First-principles data

| Formula | Functional | Remark | Electronic reaction energy [eV] | Reaction free energy with each gas at 1 bar (200 °C) [eV] | Reaction free energy with each gas at 1 bar (300 °C) [eV] | Reaction free energy with each gas at 1 bar (400 °C) [eV] |
|---|---|---|---|---|---|---|
| reaction 2 AlH3(N(CH3)3)(g) + MoO2F2(g) → Mo(s) + 2 AlF(g) + 4/3 N(CH3)3(g) + 2 CO(g) + 6 H2(g) + 1/3 N2(g) | r2SCAN+rVV10//rev-vdW-DF2 | this method missed its lab check, putting depositions too far uphill | 6.04 | -0.36 | -1.50 | -2.65 |
| reaction Ru(CH3)Cp(CO)2(g) + CH3CH2OH(g) → Ru(s) + CpH(g) + CH3CHO(g) + 2 CO(g) + CH4(g) | r2SCAN+rVV10//rev-vdW-DF2 | this method missed its lab check, putting depositions too far uphill | 2.13 | -0.21 | -0.64 | -1.06 |
| reaction IrF6(g) + 3/2 SiHCl3(g) + 3/2 H2(g) → Ir(s) + 3/2 SiF4(g) + 9/2 HCl(g) | r2SCAN+rVV10//rev-vdW-DF2 | this method missed its lab check, putting depositions too far uphill | -10.40 | -11.69 | -11.96 | -12.23 |
| reaction Rh(C2H4)2Cp(g) + 9 O2(g) → Rh(s) + 9 CO2(g) + 13/2 H2(g) | RPBE//rev-vdW-DF2 | this method missed its lab check, putting depositions too far uphill | -35.68 | -39.35 | -39.93 | -40.54 |